tetragonal BaMgSbH (P4/nmm) by PBEsol+D3 → computed band gap 0.66 eV
rhombohedral Sc₂GeAt₂ (R-3m), -1% biaxial strain in the (0001) plane by rev-vdW-DF2 → computed band gap 0.00 eV
tetragonal SnGeSe₄ (P-42c) by vdW-DF2 → computed band gap 0.43 eV
orthorhombic Sr₂PtO₄ (Cmmm) by HSE06 → computed band gap 2.56 eV
triclinic C₁₀H₉N₃ (P-1) by HSE06+D3 → computed band gap 3.56 eV
monoclinic Ga₃Al₂As₄Sb (Cm) by HSE06 → computed band gap 1.53 eV
rhombohedral Y₆MoO₁₂ (R-3) by evGW0@r2SCAN → computed band gap 4.58 eV
Li2MgZrSeS3 (Pm) by HSEsol → computed band gap 1.35 eV
tetragonal Pt₃PdCo₄ (P4mm), no spin by PBEsol+SOC → computed band gap 0.00 eV
orthorhombic Li₅NBr₂ (Immm), +3% biaxial strain in the (001) plane, other dimensions held by DD-RSH-CAM → computed band gap 4.25 eV
trigonal TaNbCo₄ (P-3m1), P-3m1 order with 38% unlike pairs by HSE06 → computed band gap 0.00 eV
monoclinic ZrTi₃Se₁₂ (Cm), +1% uniaxial strain along [100] by HSE06+D3 → computed band gap 0.77 eV
Ba2Ti13O22 (Cmce) by N12-SX → computed band gap 0.00 eV
monoclinic Zr₂CoNiSi₂ (C2/m) by optB86b-vdW → computed band gap 0.00 eV
C8H6N2O2Se4 (P-1), +0.8% biaxial strain in the (100) plane by HSE06+D3(BJ) → computed band gap 1.34 eV
tetragonal Mg₃Ag₂P₂S (P4/mmm) by PBEsol → computed band gap 0.00 eV
orthorhombic LaZn₂GeP (Cmcm) by PBEsol → computed band gap 0.00 eV
B3 beryllium telluride, +1.6% biaxial strain in the (111) plane, other dimensions held by B3PW91 → computed band gap 3.10 eV; vs expt.: unstrained BeTe (zinc blende, F-43m): band gap 2.8 eV (300 K, indirect, optical reflection)
trigonal CuAlF₆ (P-3) by B1WC (remark: doubtful) → computed band gap 3.06 eV
rhombohedral Ge₃Si₆C₅ (R3m), at 3 GPa by v2-sregTM → computed band gap 0.00 eV
rhombohedral MgVN₂ (R-3m), spins alternating (11-20) planes by HISS (remark: doubtful: the run may have ended in a false, metastable or unconverged electronic or spin state) → computed band gap 1.17 eV
trigonal La₃LuSc₂O₉ (P3m1), -1% biaxial strain in the (0001) plane by B3PW91 → computed band gap 4.81 eV
BaMgTe2 (P4/mmm) by TASK → computed band gap 1.71 eV
ZnGeO3 (R-3c) by PBEsol → computed band gap 1.77 eV